First-principles data

compound; space group; system; functional; quadrupole coupling eQVzz/h of ⁶⁷Zn [MHz]; net spin on the atom (in its Voronoi cell) [electrons]
wurtzite ZnO; P63mc; Mn on Zn's site, charge +2, spin 3/2, about Cs symmetry, nucleus: Zn with 4 O at 1.93 to 2.04 Å, 3.33 Å from the atom with the most spin, mean of 2 alike; r2SCAN on HSE06 geometries; 17.3; 0.010
InGaZnO4; P2/m; Ag on Ga's site, Ga and Zn ordered in rows, charge +1, spin 1/2, about Cs symmetry, nucleus: Zn with 4 O at 1.95 to 1.99 Å, 1.99 Å from the atom with the most spin, mean of 2 alike; PBEsol on HSE06 geometries; 7.60; 0.023